Formula; Symmetry; Case; Functional; Result
Al₂In₃AsSb₄; R3m, No. 160; -1.5% equibiaxial strain in (0001), other strain components zero; BEEF-vdW; "E_strain 4.873 meV/atom; mean biaxial stress (tension positive) -1.628 GPa"
CrFe2ScN; P4/mmm; -; PBEsol+DMFT; "largest lasting magnetic moment of any d shell in the paramagnetic regime 1.320 Bohr magnetons; max. d-shell μ_inst 2.308 Bohr magnetons"